Computed values

Calculations on double perovskite Cs2LiLuCl6 with r2SCAN meta-GGA yield a volumetric mass density of 3.88 g/cm³, a decomposition energy (negative if stable) of -18 meV/atom and a crystal binding energy relative to isolated atoms of 3.95 eV atom⁻¹.

Calculations on Bi2MgTe4 (R-3m) with rev-vdW-DF2 yield an average volume per atom of 32.5 A^3/atom.

Calculations on La3Zn2 (P4/mbm) with r2SCAN meta-GGA yield a magnetic moment of 0.00 μB per atom.

With DFT (PBEsol), we obtain for Sc2BC2 (I4/mmm) an E_form of -0.62 eV atom⁻¹.

Calculations on CaPbTe2 (R-3m) with an optimally tuned hybrid (PBE-based) yield a tuned fraction of short-range exact exchange of 29.8 % and a spread of the WF selected for tuning of 4.24 Å².

With r2SCAN+rVV10, we obtain for the η-Hf4Zn2N (100) surface a surface formation energy of 2.51 J/m^2.

With HSE06 hybrid DFT, we obtain for ordered Zr0.5Ti0.5O2 (P2/c) an average volume per atom of 10.5 A^3/atom.

Calculations on TiTa2Nb2 (I4/mmm) with r2SCAN meta-GGA yield a volumetric mass density of 11.04 g/cm³, a decomposition energy (negative if stable) of 51 meV/atom, a crystal binding energy relative to isolated atoms of 6.65 eV atom⁻¹ and a N(EF) of 1.37 per eV per atom.

Calculations on Li2GeS3 (P61) with r2SCAN meta-GGA yield a volumetric mass density of 2.49 g/cm³, a decomposition energy (negative if stable) of -20 meV/atom and a crystal binding energy relative to isolated atoms of 3.68 eV atom⁻¹.

With r2SCAN+rVV10, we obtain for the (021) surface of K3(SH)S (P21/c) (remark: perhaps lowered by a distortion) a surface formation energy of 0.34 J/m^2.

Calculations on Cd2SiO4 (Pnma) with r2SCAN meta-GGA yield a shear modulus G of 20 GPa and a Young's modulus of 54 GPa.

Calculations on HfTeSe4 (P2/m) with HSE06 hybrid DFT yield a calculated lowest direct bandgap of 1.13 eV.